Calculated properties

Q: What does r2SCAN+rVV10 give for a free-standing (100) film of 6 cation layers cut from polar orthorhombic (Pca21) ZrO2 (polar axis c, 1×2 cell, bare, doped with 1 Ca for Zr and 1 O vacancy per 51 Å² cell, dopants in the middle layers) (remark: not checked against measurements; the doped film is only metastable)?
A: The mean doping-induced bond-vector change in cation layer 1 from the surface, averaged over both faces is 0.21 Å, the mean doping-induced bond-vector change in cation layer 2 from the surface, averaged over both faces is 0.26 Å and the mean doping-induced bond-vector change in cation layer 3 from the surface, averaged over both faces is 0.28 Å.

Q: What does DFT-r2SCAN give for Sn-doped GaP (F-43m, 3.9×10²⁰ cm⁻³, 1.56% of Ga sites substituted) (periodically doped with neutral impurities, r2SCAN cell parameters from before doping, excluding SOC) (remark: not checked against measurements)?
A: The position of the L conduction-band minimum relative to E_c before doping is 0.184 eV, the doping-induced shift of the L valley relative to the conduction band edge is 0.003 eV, the E_c(Γ) − E_CBM in the undoped host is 0.486 eV and the dopant-induced change in the offset of the zone-center conduction valley from the band edge is -0.032 eV.

Task: estimate the DFT-HSE06 result for a complex of a Ga vacancy defect and Zr substituting for Ga (Vac_{Ga}–Zr_{Ga}) in beta-gallia in No. 12 (4-fold O-coordinated Ga site (mean distance 1.84 Å) and 4-fold O-coordinated Ga site (mean distance 1.84 Å), total magnetic moment 2 μB for q = 0 and 1 μB for q = -1) (remark: it has rearranged away from the named sites; one charge is never the lowest (negative U)).
Answer: ΔQ (0/-1) 2.71 amu^½ Å and largest atomic displacement between the 0 and -1 charge states 0.21 Å

Task: estimate the G0W0@ωB97X-D3(BJ)//ωB97X-D3(BJ) result for gaseous Sn(OH)(iPr-amd) (name: (N,N'-diisopropylacetamidinato)(hydroxo)tin) (remark: not checked against measurements).
Answer: E_B of occupied level 8 (numbered from the HOMO, degenerate levels grouped) 12.9 eV, E_B of occupied level 9 (numbered from the HOMO, degenerate levels grouped) 13.1 eV, E_B of occupied level 10 (numbered from the HOMO, degenerate levels grouped) 13.8 eV, E_B of occupied level 11 (numbered from the HOMO, degenerate levels grouped) 14.4 eV, E_B of occupied level 12 (numbered from the HOMO, degenerate levels grouped) 14.9 eV and E_B of occupied level 13 (numbered from the HOMO, degenerate levels grouped) 15.3 eV

Q: What does TASK on r2SCAN geometries give for ZnO:Tl (P63mc, [Tl] = 2.6×10²¹ cm⁻³, 6.25% of Zn sites) (periodic array of neutral dopants, at the undoped r2SCAN lattice, no spin-orbit coupling) (remark: not checked against measurements; its carriers are neither clearly free nor bound)?
A: The magnetic moment per dopant atom is 0.59 μ_B, the local magnetic moment of Tl is 0.17 μ_B and the magnetic moment on the nearest neighbors of Tl is 0.32 μ_B.

Q: What does r2SCAN ΔSCF on r2SCAN+rVV10 geometries give for a surface O atom (bonded to Si, and to Hf of the adsorbate; 0.3 Å below the adsorbate-free surface's top heavy atom) beside the adsorbed product of the step O-HfCl3* + AcOH → O-HfCl2(OAc)* + HCl (earlier: HfCl4 binds at O-H and loses Cl as HCl) on SiO2(101) (α-cristobalite, single SiOH: 4.9 nm⁻²) (surface coverage 0.61 nm⁻²) (remark: its lab check passed, but had no case like this; the product may have lower forms)?
A: The binding energy E_b of the oxygen 1s level with respect to the vacuum level of the surface without adsorbates (calibrated to one measured line) is 537.10 eV, the O 1s CLS relative to the substrate component is -0.87 eV, the O 1s BE shift from the substrate line (initial-state part only) is -0.24 eV and the final-state contribution to the O 1s core-level shift relative to the substrate peak is -0.63 eV.

Q: What does RPBE//rev-vdW-DF2 give for RuCl4* + Zn* → RuCl3* + ZnCl* on Ru(0001) (15.7 Zn/nm² precoverage) (A = 1.02 nm²) (remark: the path's real top is probably higher; the barrier may be too low, as DFT didn't follow the whole path; only an estimate, as no saddle converged; the top lies below the separated reactants or products)?
A: The E_a relative to separately adsorbed reactants is -0.19 eV.

Task: estimate the DFT-HSE06 result for a complex of a native O interstitial and La substituting for Al (O_{i}–La_{Al}) in α-aluminium oxide in No. 167 (charge -1, spin 1/2, about C1 symmetry, nucleus: O with 3 Al at 1.80 to 1.99 Å and 1 O at 1.87 Å, part of the defect, 1.87 Å from the atom with the most spin) (remark: this charge is never the stable one).
Answer: p contribution to the site's PAW-sphere spin magnetisation 0.387 electrons

Task: estimate the r2SCAN + transition-state theory with a kT/h prefactor result for an N vacancy near the interface of SiO2 on the polar faces of Al0.25Ga0.75N (5.9 Å into the Al0.25Ga0.75N from interface 2, the N face, (000-1), of Al0.25Ga0.75N against SiO2, total charge +2, reaction: H in the N vacancy → the vacancy + H on a nearby anion) (remark: one path at one site in one model; not checked against measurements).
Answer: common logarithm of the forward rate coefficient in s⁻¹, with zero-point correction, at 125 °C -16.9 and common logarithm of the forward rate coefficient in s⁻¹, with zero-point correction, at 400 °C -4.5

Task: estimate the DFT-HSE06 result for an O vacancy with added S near the interface of amorphous HfO2 on amorphous In2O3 (1.0 Å into the amorphous HfO2 from interface 1) (remark: one site in one model; a metastable level; includes a wider rearrangement of the stack; its depth differs with its charge; this method missed its lab check).
Answer: (+6/+4) charge transition level above the a-In2O3 VBM 1.52 eV

Task: estimate the ωB97M(2) with measured sublimation enthalpies result for the reaction Pt(CH3)3Cp(g) + 8 NH3(g) → Pt(s) + 8 HCN(g) + 15 H2(g) (remark: the same calculation in ωB97M-V missed its lab check).
Answer: ΔH(298 K) of reaction 12.96 eV

Q: What does HSE06-D3(BJ)//r2SCAN+rVV10 give for the reaction Hf(dmae)2* + 2 F* → Hf vacancy + HfF2(dmae)2(g) (dmae = 2-dimethylaminoethoxide) at a top Hf atom (originally bonded to 6 F; already out on the surface, 6.3 Å from its lattice site) on fluorinated monoclinic HfO2(-111), with 18.3 F per nm² (in a rebuilt form of the surface, 1.31 nm² cell) (remark: not checked against measurements; includes a rearrangement of the surface; the last uptake includes an O atom's return to its site; the surface has many rebuilt forms, and lower ones may exist; the surface is metastable, as it has a lower form)?
A: The energy to desorb the etch product is 3.85 eV.